First-principles data

a Ge dangling bond (backed by three Ge) near the interface of SiO2 on Ge(001), 0.7 Å into the Ge from interface 1, total charge 0, reaction: Ge• + H2 → Ge-H + H / HISS (remark: one path at one site in one model; not checked against measurements) / forward barrier: 1.46 eV / reverse barrier: 0.11 eV / reaction energy (final less initial state): 1.35 eV
non-defect Hf-O bond near the interface of a-InGa₃Zn₂O₈ covered by a-HfO₂, 3.0 Å into the amorphous HfO2 from interface 1, total charge 0, reaction: Hf-O + H2 → Hf-H + H-O / r²SCAN (remark: one path at one site in one model; the reactants have a lower arrangement; not checked against measurements) / forward barrier: 0.42 eV
regular Si-N bond near the interface of nitrided SiO2 on 4H-SiC(11-20), 0.8 Å into the 4H-SiC from interface 1, total charge 0, reaction: Si-N + H2 → Si-H + H-N / r²SCAN (remark: one path at one site in one model; not checked against measurements) / forward barrier: 2.07 eV / reverse barrier: 0.92 eV / reaction energy (final less initial state): 1.15 eV
O-vacancy defect near the interface of an amorphous SiO₂ film on amorphous InGaZnO₄, 2.2 Å into the amorphous InGaZnO4 from interface 1, total charge 0, reaction: the O vacancy + H2 → 2 H on its cations / r²SCAN (remark: one path at one site in one model; may include a change elsewhere in the stack; not checked against measurements) / forward barrier: 0.67 eV / reverse barrier: 0.72 eV / reaction energy (final less initial state): -0.06 eV